{"compound": "CuSbSr", "space_group": "No. 194", "system": "neutral vacant Sb site, 24-atom cell, from the pure elements", "method": "r²SCAN", "defect formation energy [eV]": 3.98}
{"compound": "half-Heusler BiLiMg", "system": "neutral vacant Mg site, 24-atom cell, from the pure elements", "method": "PBEsol", "defect formation energy [eV]": 1.97}